First-principles data

[r2SCAN] rhombohedral Y₈GaP₃Se₄ (space group R3̄m), chlorine-on-selenium substitution (Cl_{Se}) (site 2 of 2), 1 in 8: substitution energy = 0.81 eV
[HSE06] tetragonal CoNiP (space group P4/nmm): computed band gap = 0.00 eV
[r²SCAN+D3(BJ)-ATM] monoclinic ordered Cs₁.₅K₀.₅AgSb (space group Pm), neutral antimony vacancy (V_{Sb}) (9-fold site), 32-atom cell: net spin moment of the cell = 1 μB, largest spin moment on one atom = 0.061 μB
[MACE-MPA-0 (machine-learned potential)] cubic Ni₈N (space group Fm3̄m): volume = 10.4 Å³/atom
[PBEsol] NiAs-type MgTe, arsenic-on-tellurium substitution (As_{Te}), 1 in 24: substitution energy = 1.53 eV
[PBEsol+DMFT] tetragonal ordered NbMnRuAl₀.₅Ga₀.₅ (space group P4̄m2): largest lasting moment of a d shell in the paramagnet = 1.135 μB, largest instantaneous moment of a d shell = 2.192 μB, mass enhancement of the quasiparticles = 1.873
[r²SCAN+rVV10] monoclinic Ca₂Ni₃O₈ (space group C2/m), (110) surface plane, 15.0 Å film: surface energy = 1.42 J/m2
[r2SCAN] Sr2Zr2Sb2OF2 (space group I4/mmm), neutral F interstitial, 36-atom cell: largest shift of a host atom = 0.510 Å
[r²SCAN+D4] monoclinic Ag₂BC₁₁F₁₀ (space group Cm), middle pair: net spin moment of the cell = 0.000 μB, largest spin moment on one atom = 0.204 μB
[r2SCAN] monoclinic Pt₁₁In₅ (space group P2/m), neutral platinum vacancy (V_{Pt}) (site 1 of 7), 32-atom cell, Pt-rich: formation energy = 1.27 eV
[PET-OMAD-S (machine-learned potential)] tetragonal Ti₃Sn (space group I4/mmm), (100) surface plane, 6.0 Å film: surface energy = 1.71 J/m2
[PBEsol] rhombohedral LiLuC₂O₆ (space group R3̄), lead-on-lutetium substitution (Pb_{Lu}), 1 in 4: net spin moment of the cell = 0.990 μB, largest spin moment on one atom = 0.164 μB
[PBEsol] Ru2CuAl3 (space group P4/mmm): computed band gap = 0.00 eV
[PBEsol] MgAl2O4 (space group Cmcm), Na substituting for Al, 1 in 12: substitution energy = 8.07 eV
[PBEsol] rhombohedral Cr₃Fe (space group R3̄m), (0001) surface plane, 4.0 Å film: mean distance to the nearest neighbour = 2.170 Å, distance between the film's outermost nuclei = 3.035 Å, shortest distance between two atoms = 2.065 Å
[r2SCAN] orthorhombic CoPt₅ (space group Amm2), neutral oxygen at an interstitial site (Oᵢ), 36-atom cell: density of states within about 0.4 eV of the Fermi level = 0.984 states/eV per atom, spin polarisation near the Fermi level = -17.70 %, largest spin moment on one atom = 2.330 μB
[TASK] monoclinic ordered Cs₀.₄Li₀.₆At (space group C2/m), (010) surface plane, 4.8 Å film: ionization energy = 6.22 eV
[PBEsol] InMnF3 (space group Ama2), (100) surface, 8.1 Å film (remark: not the ground state): surface energy = 0.21 J/m2
[RPA@r²SCAN] cubic ordered V₃Te₀.₅Se₀.₅ (space group Pm3̄): energy of mixing from V3Te and V3Se in the Pm-3n structure = 23.48 meV/atom
[r²SCAN+rVV10+SOC] orthorhombic YCoAl₂ (space group Cmcm), (001) surface plane, 3.5 Å film: work function = 3.67 eV
[MACE-MPA-0 (machine-learned potential)] cubic ZnInSn (space group F4̄3m), (110) surface plane, 4.6 Å film: surface energy = 0.41 J/m2
[B1WC] hexagonal Gd₂O₃, hafnium-on-gadolinium substitution (Hf_{Gd}), 1 in 12: computed widest gap near the Fermi level = 4.602 eV, computed gap between filled and empty levels = 0.000 eV; vs expt.: undoped Gd2O3 (Ia-3): band gap 5.3 eV (approximate)
[r²SCAN+SOC] hexagonal CsCoF₃ (space group P6₃/mmc): largest spin moment on one atom = 2.735 μB, largest orbital moment on one atom, in size = 0.097 μB
[HSE06] trigonal ordered Mg₀.₅Cd₀.₂₅Hg₀.₂₅Te (space group P3m1), (112̄0) surface plane, 9.2 Å film: computed smallest direct gap = 2.355 eV